DFT results

- SrMg<sub>2</sub>Bi<sub>2</sub> in #164, (0001) surface, outermost layer Mg, subsurface Bi: r²SCAN+rVV10 surface energy 0.63 J/m2
- CrTa<sub>2</sub>Se<sub>6</sub> in #12, (10-1) surface, outermost layer half a layer of Se, subsurface Se, Ta, half a layer of Se and Cr: r²SCAN+rVV10 surface energy 0.34 J/m2
- Ba<sub>5</sub>As<sub>3</sub> in #193, (0001) surface, outermost layer half a layer of Ba, subsurface Ba<sub>3</sub>As<sub>3</sub>: r²SCAN+rVV10 surface energy 0.55 J/m2
- LiRuIn2 in Fm-3m, (110) surface, ending in LiRuIn2 over LiRuIn2: r2SCAN meta-GGA surface energy 1.01 J/m2
- BaSn<sub>2</sub> in #164, (0001) surface, outermost layer half a layer of Ba, subsurface Sn: r2SCAN meta-GGA surface energy 0.67 J/m2
- SmTe2 in P4/nmm, (111) surface, ending in Sm over Te: r²SCAN+rVV10 surface energy 0.50 J/m2
- SrVO<sub>3</sub> in #11, (11-1) surface, outermost layer O, subsurface 2 O: r²SCAN+U surface energy 0.60 J/m2
- BaNb<sub>2</sub>O<sub>6</sub> in #55, (120) surface, outermost layer half a layer of BaO<sub>2</sub>, subsurface O: r2SCAN meta-GGA surface energy 0.79 J/m2
- BaPtCd<sub>2</sub> in #63, (001) surface, outermost layer Cd, subsurface BaPt: r2SCAN meta-GGA surface energy 0.68 J/m2
- Cd2Ge2As3P in C2, (100) surface, ending in half a plane of As over CdGe: r²SCAN+rVV10 surface energy 0.83 J/m2
- AgAlO<sub>2</sub> in #33, (010) surface, outermost layer O, subsurface AgAl: r2SCAN meta-GGA surface energy 1.59 J/m2
- C<sub>7</sub>H<sub>9</sub>Cl<sub>4</sub>Hg<sub>2</sub>NO in #2, (-111) surface, outermost layer H, subsurface H and H: r²SCAN+rVV10 surface energy 0.16 J/m2
- Sc<sub>4</sub>Mg<sub>3</sub>Ni in #123, (101) surface, outermost layer half a layer of Mg, subsurface Sc and Mg: r2SCAN meta-GGA surface energy 1.35 J/m2
- Zr<sub>2</sub>Ir<sub>6</sub>B in #225, (110) surface, outermost layer 2 Ir, subsurface Zr<sub>2</sub>Ir<sub>2</sub>B: r2SCAN meta-GGA surface energy 2.89 J/m2
- Sc<sub>2</sub>FeGe<sub>2</sub> in #12, (100) surface, outermost layer Ge, subsurface Sc and Ge: r2SCAN meta-GGA surface energy 1.58 J/m2
- trirutile MgSb<sub>2</sub>O<sub>6</sub>, (101) surface, outermost layer half a layer of O, subsurface half a layer of Mg, half a layer of O and O: r2SCAN meta-GGA surface energy 1.61 J/m2